Computed values

- Co3Rh3Ru2 in #10: SevenNet-0 (machine-learned potential) formation energy from the elements 0.10 eV per atom
- zinc tantalate in #136, (0 0 1) facet, thickness t = 4.6 Å: GGA-PBEsol conduction band minimum below the vacuum level 7.51 eV